Simulation summary

[PBE+D3(BJ)] zinc metastannate (ZnSnO3) (No. 12), (1 0 0) face, 19.0 Å thick film: ionization potential = 6.07 eV